NiAs-type VP (P63/mmc) was studied in DFT (PBE), where its DOS within ~0.2 eV of EF equals 0.650 states/eV per atom and its avg. Fermi velocity vF equals 2.335 10⁵ m/s.
Within DFT (LDA), an isolated sheet of GeSb₂SeTe₃ (#160) (1 layer) (remark: doubtful) is found to have an electron affinity (EA) of 5.18 eV.
rutile MoO₂ was studied in SCAN, where its DOS within ~0.4 eV of EF equals 0.228 states/eV per atom, its spin polarisation near the Fermi level equals 98.07 % and its highest spin moment of any atom equals 1.907 Bohr magnetons.
Within SevenNet-l3i5+D3(BJ) (machine-learned potential), AlLiO₂ (#92) is found to have a formation enthalpy of -2.80 eV atom⁻¹. As measured, it has a formation enthalpy of -1188.7 kJ/mol, or -3.0799 eV/atom (γ, 298.15 K, solution calorimetry).
PbInNb₆ (#200) was studied in WC, where its DOS within ~0.4 eV of EF equals 1.288 states/eV per atom.
A neutral Cu vacancy in AgCuIn4 (I422) (24-atom cell, from the pure elements) was studied in SevenNet-l3i5 (machine-learned potential), where its defect formation energy equals 0.02 eV.
Within DFT (PBEsol), a MoSi2-type Ni₂Ta(001) slab (3.9 Å film) is found to have a calculated bandgap energy of 0.00 eV.
Within DFT (PBEsol), a neutral N vacancy in ε-Ti2N (P42/mnm) (24-atom cell) is found to have a DOS within ~0.4 eV of EF of 0.616 states/eV per atom.
Within DFT (PBE), a neutral Y vacancy in Y2O3 (R-3c) (30-atom cell) is found to have an average outward movement of the atoms coordinating the defect site of 0.309 Å and a maximum host-atom displacement Δr_max of 0.335 Å.
Within LDA+U, BaSrSbVO6 (Pm) (remark: doubtful: it includes the strain energy of another functional's geometry) is found to have an enthalpy of mixing ΔH_mix from the Pm end members Ba₂SbVO₆ and Sr₂SbVO₆ of 17.51 meV/atom.
Within PET-OMat-S+D3(BJ) (machine-learned potential), In5PAs4 (Cm) is found to have a formation enthalpy of -0.17 eV atom⁻¹.
a Ta₂ZrC₃(001) slab (#71) (4.8 Å film) was studied in DFT (r2SCAN), where its DOS within ~0.2 eV of EF equals 0.598 states/eV per atom.
A Se atom occupying a S lattice site in 2H-TaS₂ (1 in 16) was studied in rev-vdW-DF2 (remark: doubtful: it includes the strain energy of another functional's geometry), where its substitution energy E_sub equals 0.67 eV.
A neutral vacancy on the Ta sublattice in theta-TaN (#187) (36-atom cell, N-rich) was studied in DFT (PBEsol), where its defect formation energy equals 1.09 eV.
An isolated sheet of TaAsCl (#160) (2 layers) was studied in PBE+D3(BJ), where its cleavage energy equals 0.55 J/m².
Within DFT (PBEsol), In substituting for Pb in tetragonal PbTiO3 (P4mm) (1 in 6) is found to have a net spin magnetisation per cell of 1 Bohr magnetons and a highest spin moment of any atom of 0.172 Bohr magnetons.